DFT results

## La6Pt5Cu in P-1
r2SCAN results
Vzz at the Cu nucleus: 3.93 ×10²¹ V/m²
EFG asymmetry parameter η at the Cu site: 0.57
absolute value of eQV_zz/h at the copper nucleus: 20.9 MHz
highest NQR transition frequency for Cu: 11.0 MHz

## GaLaZn₁₁ in C2/m
r2SCAN results
real part of the dielectric function at 633 nm: -19
dielectric loss factor ε″ at 633 nm wavelength: 46

## Rb2Ga2Sb2O7 in P-3m1
r2SCAN results
average electron effective mass: 0.86 m_0

## Al₆AuNi₅ in Cmmm
r2SCAN results
density of electronic states at εF: 0.34 per eV per atom

## SrUVO6 in P312
r2SCAN+U results
V spin moment magnitude (with SOC): 0.78 μ_B
total spin magnetic moment with spin-orbit coupling: 0.99 μB per formula unit

## PuCm₂O₆ in P3̄m1
r2SCAN+U results
average Pu Bader charge: 2.61 e
mean net Bader charge per curium atom: 2.28 e
average O Bader charge: -1.19 e

## ordered SnSe₁.₅S₀.₅ in P1̄
r2SCAN+rVV10 results
compression modulus: 31 GPa

## Ru₆Si₅Ti in Cmmm
r2SCAN results
C11: 440 GPa
C12: 233 GPa
C13: 155 GPa
C22: 431 GPa
C23: 154 GPa
C33: 515 GPa

## Ca₅Ga₂Sb₆ in Pbam
r2SCAN+rVV10 results
centroid of the occupied Sb 5p PDOS (E_VBM = 0): -2.36 eV

## AuPd₅Sb in P4/mmm
r2SCAN results
shear modulus G: 41.8 GPa
Young's modulus E: 115 GPa
negative ratio of transverse to axial strain: 0.38
ρ: 11.8 g/cc
incompressibility K: 155 GPa
universal anisotropy factor AU: 1.0

## La2Ag4InAl3 in P-4m2
r2SCAN results
unscreened Drude ħω_p: 4.80 eV
lowest principal unscreened plasma frequency: 4.36 eV
lowest bulk plasmon energy: 11.40 eV
localized surface plasmon resonance quality factor −ε1/ε2 at 633 nm: 0.38
αs (opaque sample): 38 %
visible transmittance T_vis at a film thickness of 10 nm: 33 %

## Rh₃V₂ in Immm
r2SCAN results
L*: 87
CIELAB a*: -2
b*: -1
CIELAB chroma C*: 2

## C8H5Br3FNO in P-1
HSE06 results
calculated E_gap: 3.7 eV

## BaCuS₄Ta in P2₁/m
HSE06 results
calculated minimum direct band gap: 2.49 eV
calculated electronic band gap Eg with SOC included: 2.11 eV
calculated minimum direct band gap with spin-orbit coupling: 2.48 eV

## EuH₆IrRb in F4̄3m
r2SCAN shifted to the HSE06 gap results
long-wavelength limit of the optical refractive index n∞: 1.90
electronic dielectric constant: 3.60
refractive index at a wavelength of 589 nm: 1.96
photon energy at which the direct absorption coefficient reaches 1 μm⁻¹: 2.75 eV
calculated offset of the absorption onset above the band gap: 0.02 eV
photon energy at which the direct absorption coefficient reaches 10 μm⁻¹: 4.28 eV

## AgAu₄LaMg₂ in R3̄m
r2SCAN results
L*: 86
CIELAB a*: -1
b*: 6
CIELAB chroma C*: 6

## GaZn₄Zr₅ in P4/mmm
r2SCAN results
L*: 80
CIELAB a*: -2
b*: 2
CIELAB chroma C*: 3

## Br₂ClCuK₂ in Cmcm
r2SCAN+rVV10 results
convex hull distance ΔE_hull: 71 meV atom⁻¹
cohesive energy Ec: 3.18 eV per atom
ρ: 3.06 g/cc

## InTi₈ in I4/mmm
r2SCAN results
Vzz at the In nucleus: -2.23 ×10²¹ V/m²
EFG asymmetry parameter η at the In site: 0.10
absolute value of eQV_zz/h at the indium nucleus: 41.6 MHz
highest NQR transition frequency for In: 6.93 MHz

## CaAuGe in Imm2
r2SCAN results
Ca 3d contribution to N(EF) in states per eV per Ca atom: 0.30
Au 5d contribution to N(EF) in states per eV per Au atom: 0.038
Ge 4s contribution to N(EF) in states per eV per Ge atom: 0.019
Ge 4p contribution to N(EF) in states per eV per Ge atom: 0.15

## GeLiO₅V in P2₁/m
r2SCAN shifted to the HSE06 gap results
long-wavelength limit of the optical refractive index n∞: 1.94
electronic dielectric constant: 3.78
refractive index at a wavelength of 589 nm: 2.00
Δn (long-wavelength limit): 0.101
birefringence (λ = 589 nm): 0.126
Abbe's number: 22

## Sr6BiFe(BO3)6 in R-3
HSE06 results
calculated E_gap: 3.3 eV

## ordered ZrSn₀.₅Ge₀.₅Te in P4̄m2
r2SCAN results
Zr 4d contribution to N(EF) in states per eV per Zr atom: 0.33
Sn 5s contribution to N(EF) in states per eV per Sn atom: 0.014
Sn 5p contribution to N(EF) in states per eV per Sn atom: 0.070
Ge 4s contribution to N(EF) in states per eV per Ge atom: 0.019
Ge 4p contribution to N(EF) in states per eV per Ge atom: 0.057
Te 5s contribution to N(EF) in states per eV per Te atom: 0.003

## MnP₂RhSr in I4̄m2
r2SCAN results
Sr 4d contribution to N(EF) in states per eV per Sr atom: 0.20
Mn 3d contribution to N(EF) in states per eV per Mn atom: 0.46
Rh 4d contribution to N(EF) in states per eV per Rh atom: 0.55
P 3p contribution to N(EF) in states per eV per P atom: 0.29